DFT-PBEsol run on vanadium diboride (VB2) (R-3m), on the lattice of WB2 finished: softest optical mode frequency at q = 0 (negative if unstable) = 244.5 1/cm
MACE-MPA-0 (machine-learned potential) run on Sc2TiZn3 (Cmmm) finished: softest optical mode frequency at q = 0 (negative if unstable) = 45.47 1/cm
DFT-PBEsol run on Ag2AsBiO6 (C2), +2.4% uniaxial strain along [100], other dimensions held finished: softest optical mode frequency at q = 0 (negative if unstable) = 61.65 1/cm
SevenNet-l3i5 (machine-learned potential) run on CdInNO (Pmc2_1) finished: softest optical mode frequency at q = 0 (negative if unstable) = 65.26 1/cm
DFT-HSE06 run on CaF2-type nickel disilicide, +2% uniaxial strain along [110] finished: softest optical mode frequency at q = 0 (negative if unstable) = 303.2 1/cm
DFT-PBEsol run on AgHg2GaSe3S (Cm) finished: softest optical mode frequency at q = 0 (negative if unstable) = 22.87 1/cm
PET-OMat-S (machine-learned potential) run on Cd2Hg5Te7 (R3m) finished: softest optical mode frequency at q = 0 (negative if unstable) = 14.87 1/cm
DFT-PBEsol run on Al2CuGaLa (Imm2) finished: softest optical mode frequency at q = 0 (negative if unstable) = 87.30 1/cm, λ_e-ph = 0.244, electron mean free path at 300 K = 14.08 nm
DFT-r2SCAN run on Br3Mg3P (Pm), on the lattice of Mg3PCl3 finished: softest optical mode frequency at q = 0 (negative if unstable) = 41.20 1/cm, average high-frequency dielectric constant = 3.654, direction-averaged n(0) = 1.912
HSE06+D3(BJ) run on 3R-tantalum disulfide, -1% biaxial strain in the (0001) plane finished: softest optical mode frequency at q = 0 (negative if unstable) = 252.4 1/cm
DFT-HSE06 run on silver aluminum selenide (AgAlSe2) (R-3m) finished: softest optical mode frequency at q = 0 (negative if unstable) = 35.29 1/cm
DFT-PBEsol run on CsNaCrCl6 (P312), on the lattice of CsNaMoCl6 finished: softest optical mode frequency at q = 0 (negative if unstable) = 14.44 1/cm
DFT-r2SCAN run on NaCaLuH6 (P-6) finished: softest optical mode frequency at q = 0 (negative if unstable) = 44.44 1/cm, average high-frequency dielectric constant = 4.197, direction-averaged n(0) = 2.049, signed birefringence (n_ε − n_ω) = 0.034
DFT-PBEsol run on Pb7S2Se2Te3 (C2/m) finished: softest optical mode frequency at q = 0 (negative if unstable) = 15.76 1/cm
DFT-HSE06 run on AlNi2Pd (P4/mmm), -1.5% uniaxial strain along [001], other dimensions held finished: softest optical mode frequency at q = 0 (negative if unstable) = 158.8 1/cm
DFT-r2SCAN run on TaMo5 (Cmmm), at 5 GPa finished: softest optical mode frequency at q = 0 (negative if unstable) = 165.7 1/cm
DFT-PBEsol run on Lu2PRu (Amm2) finished: softest optical mode frequency at q = 0 (negative if unstable) = 83.10 1/cm
DFT-PBEsol run on In3N6Sc2Y (P3m1) finished: softest optical mode frequency at q = 0 (negative if unstable) = 65.76 1/cm, average high-frequency dielectric constant = 9.609, mean κ_lat (T = 300 K) = 7.467 W/(m K), κ_ph(300 K) perpendicular to the c axis = 8.480 W/(m K), κ_l,avg (300 K, no isotope scattering) = 7.472 W/(m K), direction-averaged n(0) = 3.100
DFT-r2SCAN run on cadmium cyanamide (CdCN2) (R-3m), +2.4% shear strain between [11-20] and [1-100] finished: softest optical mode frequency at q = 0 (negative if unstable) = 187.9 1/cm, average high-frequency dielectric constant = 4.144, direction-averaged n(0) = 2.036
N12 run on niobium diarsenide (NbAs2) (C2/m), +3% biaxial strain in the (100) plane, other dimensions held finished: softest optical mode frequency at q = 0 (negative if unstable) = 123.6 1/cm
DFT-r2SCAN run on AcNa2S4Y (P2/m) finished: softest optical mode frequency at q = 0 (negative if unstable) = 60.26 1/cm
DFT-PBEsol run on AlInS4Zn (I-4), +3% biaxial strain in the (100) plane finished: softest optical mode frequency at q = 0 (negative if unstable) = 87.48 1/cm, average high-frequency dielectric constant = 5.766, direction-averaged n(0) = 2.401
DFT-r2SCAN run on zincite (zinc oxide) finished: softest optical mode frequency at q = 0 (negative if unstable) = 92.10 1/cm
LDA+SOC run on Cs2MgPbS4 (I-42m) finished: softest optical mode frequency at q = 0 (negative if unstable) = 55.17 1/cm